Simulation summary

Within HSE06, an Y-for-Hf substitution adjacent to an interstitial H atom in HZO [Pc] (polar orthorhombic phase, Hf and Zr in alternate (001) planes, charge -1, spin 1/2, about C1 symmetry, nucleus: Zr with 7 O at 2.03 to 2.30 Å, 3.55 Å from the atom with the most spin) (remark: not checked against measurements; this charge is never the stable one; the sign means little, as η is near 1) is found to have a quadrupole coupling eQVzz/h of ⁹¹Zr of 21.2 MHz and a field-gradient asymmetry η of 0.90.
Within ωB97M-V//r2SCAN+rVV10, the reaction La* + 3 Cl* + 2 NMe3(g) → La vacancy + LaCl3(NMe3)2(g) at a top La atom (originally bonded to 8 Cl) on LaCl₃(10-10) slab (1.96 nm² cell) (remark: not checked against measurements) is found to have an overall reaction energy per atom removed of 2.66 eV.
Within r2SCAN on r2SCAN+rVV10 geometries, a Si atom (bonded to 2 C and 2 N, and to O of the surface) of intact adsorbed SiMe2(NMe2)2 on adsorbate-free hexagonal La₂O₃(0001) (coverage 0.83 per nm²) (remark: a little less sure, as it converged slowly) is found to have a Bader charge of Si (with the core hole, counting its charge) of 2.33 e and an adsorbate's gain of Bader electrons with the core hole (which overstates the charge transfer) of 0.30.
Within LAK on r2SCAN geometries, an O atom (bonded to 2 Ga; to 3 Ga without the defect; 1.86 Å from the defect) at interstitial H (charge -1; as a hydroxyl; nearest metals Ga at 2.5 Å, Ga at 2.5 Å, Ga at 2.8 Å, Ga at 2.9 Å and Ga at 3.1 Å) in am-Ga₂O₃ (remark: such values missed their lab check; a learned potential made the glass; metals trap two of the electrons; the sign means little, as η is near 1) is found to have a quadrupole coupling C_Q of ¹⁷O of 4.32 MHz.
Within r2SCAN, an In atom (bonded to 6 O; to 7 O without the defect; 2.45 Å from the defect) at an O vacancy (charge +2; the missing O was bonded to 2 In and 2 Zn; nearest metals Zn at 2.4 Å, In at 2.5 Å, Zn at 2.7 Å, In at 2.8 Å and Zn at 2.9 Å) in amorphous indium zinc oxide with an atomic In:Zn ratio of 1:1 (remark: not checked against measurements; a learned potential made the glass; without the cell's charged background, about 0.2 eV higher per unit of positive charge; with the core hole its sign may differ) is found to have an initial-state In 1s binding-energy shift (relative to its element's mean in the defect-free film) of 0.40 eV and an initial-state In 1s binding-energy shift (relative to the same atom without the defect) of 0.36 eV.
Within CCSD(T)//ωB97X-D3(BJ), the gas-phase dissociative electron attachment e⁻ + Hf(NMe2)(OEt) → Hf(NMe2) + OEt⁻ (remark: not checked against measurements) is found to have a thermochemical threshold energy at 0 K of 3.63 eV.
Rh migration by the vacancy mechanism in WSi2 [I4/mmm] (on Si's site, paired with a vacancy of Si) was studied in r2SCAN, where its Bader charge of Rh (at the transition state) equals -0.90 e, its magnetic moment of Rh (at the transition state) equals 0 μB, its relaxation volume (at the transition state) equals 4.4 Å³, its shortest Rh-Si distance (at the transition state) equals 2.35 Å and its shortest Rh-W distance (at the transition state) equals 2.62 Å.
Within r2SCAN-D4//ωB97X-D3(BJ), the gas-phase dissociative electron attachment e⁻ + As(OH)(OiPr)2 → As(OiPr)2 + OH⁻ (remark: not checked against measurements) is found to have a thermochemical threshold energy at 0 K of 2.15 eV.
Within r2SCAN on HSE06 geometries, a F-for-O substitution adjacent to the Zr vacancy in zircon (ZrSiO₄) (charge 0, spin 1/2, about C1 symmetry, nucleus: F with 1 Si at 1.62 Å and 1 Zr at 2.48 Å, part of the defect, 3.17 Å from the atom with the most spin) (remark: this charge is never the stable one; in a test radical the isotropic part was over 25% off the all-electron value) is found to have an isotropic ¹⁹F hyperfine coupling a of -1.58 MHz and an axial ¹⁹F hyperfine coupling b (A∥ = a + 2b) of 2.60 MHz.
Cu on Ti's site in rutile TiO2 [P42/mnm] (net spin 2 μB at charge -1 and 1 μB at charge -2) was studied in HISS (remark: depends on the cell's size; the host also self-traps holes; such values missed their lab check), where its vertical emission energy if radiative (hole capture at charge -2) equals 0.16 eV and its vertical photoionization energy (hole release from charge -1) equals 2.06 eV.
Within r2SCAN+rVV10, an isolated ruthenium adatom on the (111) surface of silver subjected to 3% tensile biaxial strain is found to have a distance to the nearest Ag atom (at its lowest site) of 2.67 Å, a height above the clean surface's outermost atom (at its lowest site) of 1.94 Å, a Bader charge (at its lowest site) of 0.15 e, a magnitude of its Hirshfeld spin moment (at its lowest site) of 2.89 μB and an energy in the hcp hollow less that in the fcc hollow of 0.018 eV.
Sc_Hf defect near the interface between amorphous HfO₂ and the amorphous InGaZn₄O₇ beneath it (0.7 Å into the amorphous HfO2 from interface 1, at a site bonded to 5 O) was studied in HSE06 (remark: one site in one model), where its net spin moment (charge state 0) equals 1 μB, its length of the Sc atom's shortest bond, to O (charge state 0) equals 1.982 Å, its intrinsic atomic orbital (IAO) charge of the Sc atom (charge state 0) equals 1.33 e and its largest Hirshfeld spin of one atom, on O (charge state 0) equals 0.64 μB.
Within r2SCAN on HSE06 geometries, an Ag-for-Zr substitution in m-zirconia (charge +2, spin 1/2, about C1 symmetry, nucleus: Ag with 6 O at 1.96 to 2.10 Å, part of the defect, 2.87 Å from the atom with the most spin) (remark: transition-metal guests' couplings missed their lab check; a lower, rearranged state exists) is found to have an isotropic ¹⁰⁷Ag hyperfine coupling a of 2.65 MHz and an axial ¹⁰⁷Ag hyperfine coupling b (A∥ = a + 2b) of -0.20 MHz.
A Si-for-Hf substitution adjacent to a Zr-for-Hf substitution in baddeleyite-type hafnium oxide (charge 0, atom: Si with 4 O at 1.64 to 1.73 Å, part of the defect) was studied in HSE06 ΔSCF on r2SCAN geometries (remark: such values missed their lab check; the frozen core may make Si's shifts 10 to 20% too large), where its core-level Si 2p binding-energy shift (relative to Si on Hf's site at charge 0) equals -0.03 eV.
Within LAK on r2SCAN geometries, an O atom (bonded to 4 Zn; 2.64 Å from the defect) at an O vacancy with one H 3.5 Å away (charge -1; as H on metal; the missing O was bonded to 1 In and 3 Zn; the metals nearest to the vacant site are In at 1.6 Å, Zn at 1.9 Å, Zn at 2.6 Å, Zn at 2.6 Å and Zn at 3.0 Å) in amorphous indium zinc oxide with an atomic In:Zn ratio of 1:5 (remark: such values missed their lab check; a learned potential made the glass; metals trap two of the electrons, and in HSE06 such forms are almost never as stable as charge +1; includes a lasting rearrangement of the glass) is found to have a quadrupole coupling C_Q of ¹⁷O of 2.06 MHz.
An ordered monolayer of the thiol C6H6S (R-SH → RS* + ½ H2, R = phenyl) on bare (0001)-oriented rhenium surface was studied in r2SCAN+rVV10 on rev-vdW-DF2 geometries (remark: not checked against measurements; a small difference, which magnifies errors), where its reaction energy per added molecule (on going from 4.36 to 5.08 per nm², negative if favourable) equals -2.3 eV.